Calculated properties

## ferroelectric t-PbTiO₃(001) (P4mm) between (001)-oriented platinum plates with no voltage across them, 17 cation planes thick, ending in PbO, fcc Pt strained to fit the film, abrupt single-domain model, with La in place of all the outermost cations at its top interface, polarized away from the top interface, planes counted from the interface that the polarization points away from
r2SCAN+rVV10 results
remark: not checked against measurements
LDOS at EF (cation plane 7): 1.8e-05 per eV per cation
LDOS at EF (cation plane 8): 4.3e-06 per eV per cation
LDOS at EF (cation plane 9): 5.8e-06 per eV per cation
LDOS at EF (cation plane 10): 2.7e-06 per eV per cation
LDOS at EF (cation plane 11): 3.1e-05 per eV per cation
LDOS at EF (cation plane 12): 4.6e-05 per eV per cation

## zero-bias junction of FE Hf₀.₅Zr₀.₅O₂(001) (Pca2_1) with Mo-terminated MoN(0001) on both sides, 8 cation planes thick, ordered alloy, NiAs-type MoN strained to fit the film, abrupt single-domain model, polarization counted from cubic fluorite, planes counted from the interface that the polarization points away from
r2SCAN+rVV10 results
remark: not checked against measurements; the electrode is strained by up to 8.1%
LDOS at EF (cation plane 7): 0.0056 per eV per cation
LDOS at EF (cation plane 8): 0.15 per eV per cation

## shorted MIM structure with TiN(001) plates and a (001)-oriented P4mm BaTiO₃ insulator, 16 cation planes thick, ending in TiO2 below and BaO above, rock-salt TiN strained to fit the film, abrupt single-domain model, polarized toward the top interface, planes counted from the interface that the polarization points away from
r2SCAN+rVV10 results
remark: not checked against measurements; the electrode is strained by up to 6.1%
LDOS at EF (cation plane 7): 0.064 per eV per cation
LDOS at EF (cation plane 8): 0.0011 per eV per cation
LDOS at EF (cation plane 9): 0.096 per eV per cation
LDOS at EF (cation plane 10): 0.0016 per eV per cation
LDOS at EF (cation plane 11): 0.15 per eV per cation
LDOS at EF (cation plane 12): 0.0024 per eV per cation

## shorted metal-ferroelectric-metal structure of Pca2_1 HfO₂(001) with V(110) as top and bottom electrodes, 8 cation planes thick, bcc V strained to fit the film, abrupt single-domain model, polarization counted from cubic fluorite, planes counted from the interface that the polarization points away from
r2SCAN+rVV10 results
remark: not checked against measurements
LDOS at EF (cation plane 7): 0.028 per eV per cation
LDOS at EF (cation plane 8): 0.29 per eV per cation

## a shorted capacitor of tetragonal (P4mm) BaTiO3 (001) between Pt(001) electrodes, 17 cation planes thick, ending in BaO, fcc Pt strained to fit the film, abrupt single-domain model, planes counted from the interface that the polarization points away from
r2SCAN+rVV10 results
remark: not checked against measurements
LDOS at EF (cation plane 7): 7.9e-07 per eV per cation
LDOS at EF (cation plane 8): 8.7e-06 per eV per cation
LDOS at EF (cation plane 9): 5.8e-08 per eV per cation
LDOS at EF (cation plane 10): 2.7e-06 per eV per cation
LDOS at EF (cation plane 11): 4.1e-08 per eV per cation
LDOS at EF (cation plane 12): 2.4e-05 per eV per cation

## a shorted capacitor of wurtzite AlN (0001) between Ru(0001) electrodes, 12 cation planes thick, hcp Ru strained to fit the film, abrupt single-domain model, planes counted from the interface that the polarization points away from
r2SCAN+rVV10 results
remark: not checked against measurements
LDOS at EF (cation plane 7): 5.9e-07 per eV per cation
LDOS at EF (cation plane 8): 5.7e-06 per eV per cation
LDOS at EF (cation plane 9): 2.4e-05 per eV per cation
LDOS at EF (cation plane 10): 0.00036 per eV per cation
LDOS at EF (cation plane 11): 0.0034 per eV per cation
LDOS at EF (cation plane 12): 0.0099 per eV per cation

## short-circuited SrRuO₃/BaTiO₃/SrRuO₃ (001) capacitor with a tetragonal P4mm film and RuO₂-terminated electrodes, ferroelectric thickness 17 cation layers, BaO terminal planes, -3% strain along both in-plane axes, cubic perovskite SrRuO₃ contacts strained to match the film, abrupt interfaces, one domain, first layer next to the electrode that P points away from
r2SCAN+rVV10 results
remark: not checked against measurements
LDOS at EF (cation plane 7): 1.5e-08 per eV per cation
LDOS at EF (cation plane 8): 1.1e-07 per eV per cation
LDOS at EF (cation plane 9): 3.7e-09 per eV per cation
LDOS at EF (cation plane 10): 1.6e-06 per eV per cation
LDOS at EF (cation plane 11): 6.5e-08 per eV per cation
LDOS at EF (cation plane 12): 2.8e-05 per eV per cation

## short-circuited SrNbO₃(001)/wurtzite Al₀.₆₇Sc₀.₃₃N(0001)/SrNbO₃(001) capacitor with NbO₂-terminated electrodes, 8 cation planes thick, ordered alloy with zigzag chains of the rarer cation, cubic perovskite SrNbO3 strained to fit the film, abrupt single-domain model, polarity named as it started, planes counted from the interface that the polarization points away from
r2SCAN+rVV10 results
remark: not checked against measurements; the film didn't stay uniform, so its phase and any polarization are only the starting ones
LDOS at EF (cation plane 7): 0.0050 per eV per cation
LDOS at EF (cation plane 8): 0.037 per eV per cation

## ferroelectric t-BaTiO₃(001) (P4mm) between (001)-oriented rhodium plates with no voltage across them, 17 cation planes thick, ending in TiO2, fcc Rh strained to fit the film, abrupt single-domain model, planes counted from the interface that the polarization points away from
r2SCAN+rVV10 results
remark: not checked against measurements
LDOS at EF (cation plane 7): 0.0014 per eV per cation
LDOS at EF (cation plane 8): 6.5e-05 per eV per cation
LDOS at EF (cation plane 9): 0.0086 per eV per cation
LDOS at EF (cation plane 10): 0.00031 per eV per cation
LDOS at EF (cation plane 11): 0.040 per eV per cation
LDOS at EF (cation plane 12): 0.0011 per eV per cation

## short-circuited SrIrO₃(001)/wurtzite AlN(0001)/SrIrO₃(001) capacitor with IrO₂-terminated electrodes, 8 cation planes thick, cubic perovskite SrIrO3 strained to fit the film, single domain, planes counted from the interface that the polarization points away from
r2SCAN+rVV10 results
remark: not checked against measurements; an electrode reconstructed; an interface reacted
LDOS at EF (cation plane 7): 0.00049 per eV per cation
LDOS at EF (cation plane 8): 0.0027 per eV per cation

## a shorted capacitor of wurtzite GaN (0001) between Ta-ended TaN(111) electrodes, 8 cation planes thick, rock-salt TaN strained to fit the film, single domain, planes counted from the interface that the polarization points away from
r2SCAN+rVV10 results
remark: not checked against measurements; an interface reacted
LDOS at EF (cation plane 7): 0.050 per eV per cation
LDOS at EF (cation plane 8): 0.15 per eV per cation

## shorted metal-ferroelectric-metal structure of Pca2_1 Hf₀.₅Zr₀.₅O₂(001) with W(110) as top and bottom electrodes, 8 cation planes thick, ordered alloy, at +2% biaxial strain, bcc W strained to fit the film, abrupt single-domain model, polarization counted from cubic fluorite, planes counted from the interface that the polarization points away from
r2SCAN+rVV10 results
remark: not checked against measurements
LDOS at EF (cation plane 7): 0.011 per eV per cation
LDOS at EF (cation plane 8): 0.25 per eV per cation

## zero-bias junction of FE HfO₂(001) (Pca2_1) with Ta-terminated TaC(111) on both sides, abrupt-interface monodomain model, film of 8 cation planes numbered in the direction P points, TaC (rock salt) epitaxially strained to the film, P vs. cubic fluorite
r2SCAN+rVV10 results
remark: not checked against measurements
LDOS at EF (cation plane 7): 0.0093 per eV per cation
LDOS at EF (cation plane 8): 0.21 per eV per cation

## wurtzite Al₀.₆₇Sc₀.₃₃N(0001) thin-film capacitor with its top and bottom Al(111) electrodes shorted together, 8 cation planes thick, ordered alloy with zigzag chains of the rarer cation, fcc Al strained to fit the film, abrupt single-domain model, with 1/3 O added for each outermost cation at its top interface, polarized away from the top interface, planes counted from the interface that the polarization points away from
r2SCAN+rVV10 results
remark: not checked against measurements; an electrode reconstructed
LDOS at EF (cation plane 7): 0.0054 per eV per cation
LDOS at EF (cation plane 8): 0.041 per eV per cation

## a shorted capacitor of wurtzite GaN (0001) between Ti-ended TiB2(0001) electrodes, 8 cation planes thick, AlB2-type TiB2 strained to fit the film, abrupt single-domain model, planes counted from the interface that the polarization points away from
r2SCAN+rVV10 results
remark: not checked against measurements; the electrode is strained by up to 5.2%
LDOS at EF (cation plane 7): 0.0030 per eV per cation
LDOS at EF (cation plane 8): 0.0050 per eV per cation

## short-circuited SrRuO₃/PbTiO₃/SrRuO₃ (001) capacitor with a tetragonal P4mm film and RuO₂-terminated electrodes, 17 cation planes thick, ending in PbO, cubic perovskite SrRuO3 strained to fit the film, abrupt single-domain model, planes counted from the interface that the polarization points away from
r2SCAN+rVV10 results
remark: not checked against measurements
LDOS at EF (cation plane 7): 8.7e-07 per eV per cation
LDOS at EF (cation plane 8): 8.3e-07 per eV per cation
LDOS at EF (cation plane 9): 9.1e-08 per eV per cation
LDOS at EF (cation plane 10): 1.9e-06 per eV per cation
LDOS at EF (cation plane 11): 8.5e-07 per eV per cation
LDOS at EF (cation plane 12): 4.8e-05 per eV per cation

## ferroelectric t-BaTiO₃(001) (P4mm) between (001)-oriented aluminum plates with no voltage across them, 17 cation planes thick, ending in BaO, fcc Al strained to fit the film, abrupt single-domain model, planes counted from the interface that the polarization points away from
r2SCAN+rVV10 results
remark: not checked against measurements; an electrode reconstructed
LDOS at EF (cation plane 7): 0.0084 per eV per cation
LDOS at EF (cation plane 8): 0.81 per eV per cation
LDOS at EF (cation plane 9): 0.013 per eV per cation
LDOS at EF (cation plane 10): 1.1 per eV per cation
LDOS at EF (cation plane 11): 0.015 per eV per cation
LDOS at EF (cation plane 12): 1.0 per eV per cation

## short-circuited SrMoO₃/BaTiO₃/SrMoO₃ (001) capacitor with a tetragonal P4mm film and MoO₂-terminated electrodes, 17 cation planes thick, ending in BaO, cubic perovskite SrMoO3 strained to fit the film, abrupt single-domain model, planes counted from the interface that the polarization points away from
r2SCAN+rVV10 results
remark: not checked against measurements
LDOS at EF (cation plane 7): 0.00021 per eV per cation
LDOS at EF (cation plane 8): 0.026 per eV per cation
LDOS at EF (cation plane 9): 0.00073 per eV per cation
LDOS at EF (cation plane 10): 0.091 per eV per cation
LDOS at EF (cation plane 11): 0.0019 per eV per cation
LDOS at EF (cation plane 12): 0.21 per eV per cation

## shorted metal-ferroelectric-metal structure of Pca2_1 ZrO₂(001) with Mo(110) as top and bottom electrodes, 8 cation planes thick, bcc Mo strained to fit the film, abrupt single-domain model, polarization counted from cubic fluorite, planes counted from the interface that the polarization points away from
r2SCAN+rVV10 results
remark: not checked against measurements
LDOS at EF (cation plane 7): 0.0076 per eV per cation
LDOS at EF (cation plane 8): 0.15 per eV per cation

## wurtzite-phase AlN(0001) film with top and bottom RuAl(110) electrodes shorted together, CsCl-structure RuAl strained onto a film of 8 cation planes, atomically abrupt contacts, single-domain state, plane numbering follows the polarization direction
r2SCAN+rVV10 results
remark: not checked against measurements; the electrode is strained by up to 6.2%; an electrode reconstructed
LDOS at EF (cation plane 7): 0.0051 per eV per cation
LDOS at EF (cation plane 8): 0.017 per eV per cation

## a shorted capacitor of wurtzite Al0.67Sc0.33N (0001) between Pt(111) electrodes, 8 cation planes thick, ordered alloy with zigzag chains of the rarer cation, fcc Pt strained to fit the film, abrupt single-domain model, with Si in place of all the outermost cations at its top interface, polarized toward the top interface, planes counted from the interface that the polarization points away from
r2SCAN+rVV10 results
remark: not checked against measurements; an electrode reconstructed
LDOS at EF (cation plane 7): 0.0042 per eV per cation
LDOS at EF (cation plane 8): 0.031 per eV per cation

## ferroelectric orthorhombic (Pca2_1) Hf₀.₅Zr₀.₅O₂(001) sandwiched between RuAl(110) electrodes under short-circuit conditions, 8 cation planes thick, ordered alloy, CsCl-type RuAl strained to fit the film, abrupt single-domain model, polarization counted from cubic fluorite, polarized from bottom to top, with one O vacancy in the outermost layer at the bottom interface, one per 79 Å², neutral cell, planes counted from the interface that the polarization points away from
r2SCAN+rVV10 results
remark: not checked against measurements
LDOS at EF (cation plane 7): 0.0046 per eV per cation
LDOS at EF (cation plane 8): 0.089 per eV per cation

## TiN/Al₀.₆₇Sc₀.₃₃N/TiN stack in short circuit ((0001)-oriented wurtzite film, Ti-terminated (111) electrodes), 8 cation planes thick, ordered alloy with zigzag chains of the rarer cation, at +1% biaxial strain, rock-salt TiN strained to fit the film, abrupt single-domain model, planes counted from the interface that the polarization points away from
r2SCAN+rVV10 results
remark: not checked against measurements
LDOS at EF (cation plane 7): 0.0063 per eV per cation
LDOS at EF (cation plane 8): 0.020 per eV per cation

## a shorted capacitor of polar (Pca21) Hf0.5Zr0.5O2 (001) between Pt(110) electrodes, 8 cation planes thick, ordered alloy, fcc Pt strained to fit the film, abrupt single-domain model, polarization counted from cubic fluorite, polarized from bottom to top, with one O moved from the film's outermost layer into the electrode at the top interface, one per 79 Å², neutral cell, planes counted from the interface that the polarization points away from
r2SCAN+rVV10 results
remark: not checked against measurements; the electrode is strained by up to 5.7%; an electrode reconstructed; the defect is spread over several sites
LDOS at EF (cation plane 7): 0.0027 per eV per cation
LDOS at EF (cation plane 8): 0.040 per eV per cation

## a shorted capacitor of polar (Pca21) HfO2 (001) between N-ended MoN(0001) electrodes, 8 cation planes thick, NiAs-type MoN strained to fit the film, abrupt single-domain model, polarization counted from cubic fluorite, polarity named as it started, planes counted from the interface that the polarization points away from
r2SCAN+rVV10 results
remark: not checked against measurements; the electrode is strained by up to 5.7%; the film didn't stay uniform, so its phase and any polarization are only the starting ones; an electrode reconstructed
LDOS at EF (cation plane 7): 0.0012 per eV per cation
LDOS at EF (cation plane 8): 0.020 per eV per cation

## shorted metal-ferroelectric-metal structure of Pca2_1 ZrO₂(001) with Pt(111) as top and bottom electrodes, 8 cation planes thick, fcc Pt strained to fit the film, abrupt single-domain model, polarization counted from cubic fluorite, planes counted from the interface that the polarization points away from
r2SCAN+rVV10 results
remark: not checked against measurements; the electrode is strained by up to 5.3%; an electrode reconstructed
LDOS at EF (cation plane 7): 0.0039 per eV per cation
LDOS at EF (cation plane 8): 0.039 per eV per cation

## a shorted capacitor of polar (Pca21) Hf0.5Zr0.5O2 (001) between Ti-ended TiN(111) electrodes, 8 cation planes thick, ordered alloy, rock-salt TiN strained to fit the film, abrupt single-domain model, polarization counted from cubic fluorite, with 1/2 O added for each outermost cation at its top interface, polarized toward the top interface, planes counted from the interface that the polarization points away from
r2SCAN+rVV10 results
remark: not checked against measurements
LDOS at EF (cation plane 7): 0.037 per eV per cation
LDOS at EF (cation plane 8): 0.15 per eV per cation

## shorted MIM structure with rhodium-terminated RhAl(001) plates and a (001)-oriented P4mm KNbO₃ insulator, abrupt interfaces, CsCl-type RhAl strained to match a single-domain, NbO₂-terminated film of 17 cation planes, numbered from the film face carrying negative bound charge
r2SCAN+rVV10 results
remark: not checked against measurements; the electrode is strained by up to 5.6%
LDOS at EF (cation plane 7): 0.045 per eV per cation
LDOS at EF (cation plane 8): 0.0010 per eV per cation
LDOS at EF (cation plane 9): 0.092 per eV per cation
LDOS at EF (cation plane 10): 0.0020 per eV per cation
LDOS at EF (cation plane 11): 0.18 per eV per cation
LDOS at EF (cation plane 12): 0.0036 per eV per cation

## shorted metal-ferroelectric-metal structure of Pca2_1 HfO₂(001) with Ru(0001) as top and bottom electrodes, 8 cation planes thick, hcp Ru strained to fit the film, abrupt single-domain model, polarization counted from cubic fluorite, planes counted from the interface that the polarization points away from
r2SCAN+rVV10 results
remark: not checked against measurements; the electrode is strained by up to 6.4%
LDOS at EF (cation plane 7): 0.0065 per eV per cation
LDOS at EF (cation plane 8): 0.15 per eV per cation

## WZ Al₀.₇₅Sc₀.₂₅N(0001) between B-terminated TiB₂(0001) plates with no voltage across them, 8 cation planes thick, ordered alloy with zigzag chains of the rarer cation, AlB2-type TiB2 strained to fit the film, abrupt single-domain model, planes counted from the interface that the polarization points away from
r2SCAN+rVV10 results
remark: not checked against measurements; the electrode is strained by up to 6.8%
LDOS at EF (cation plane 7): 0.0017 per eV per cation
LDOS at EF (cation plane 8): 0.014 per eV per cation

## shorted metal-ferroelectric-metal structure of Pca2_1 Hf₀.₅Zr₀.₅O₂(001) with Mo(110) as top and bottom electrodes, 8 cation planes thick, ordered alloy, bcc Mo strained to fit the film, abrupt single-domain model, polarization counted from cubic fluorite, with 1 O added for each outermost cation at its top interface, polarized toward the top interface, planes counted from the interface that the polarization points away from
r2SCAN+rVV10 results
remark: not checked against measurements
LDOS at EF (cation plane 7): 0.0031 per eV per cation
LDOS at EF (cation plane 8): 0.042 per eV per cation

## a shorted capacitor of tetragonal (P4mm) PbTiO3 (001) between Pd(001) electrodes, 17 cation planes thick, ending in PbO, fcc Pd strained to fit the film, abrupt single-domain model, planes counted from the interface that the polarization points away from
r2SCAN+rVV10 results
remark: not checked against measurements
LDOS at EF (cation plane 7): 0.00010 per eV per cation
LDOS at EF (cation plane 8): 1.5e-05 per eV per cation
LDOS at EF (cation plane 9): 7.9e-06 per eV per cation
LDOS at EF (cation plane 10): 2.9e-06 per eV per cation
LDOS at EF (cation plane 11): 6.7e-06 per eV per cation
LDOS at EF (cation plane 12): 5.4e-05 per eV per cation